First-principles data

MgNa2NpSe4 (P2/m, No. 10) was studied in r2SCAN meta-GGA, where its hole eff. mass (b direction) equals 0.61 m₀ and its hole effective mass at 3° from the c axis equals 11 m₀.